Ba5SrC12O12N12 (space group P-1) by r2SCAN+rVV10 => pressure coefficient of the mean refractive index 13.48 10⁻³ per GPa, maximum stress-optic constant C 29.7 per TPa, highest AO figure of merit for longitudinal acoustic waves 10.2 10⁻¹⁵ s³/kg, maximum n⁷p²/(ρv) for Brillouin scattering 297.9 10⁻⁹ m² s/kg
Nb4CoZn (space group P4/mcc) by PBEsol => V/N 16 Å^3/atom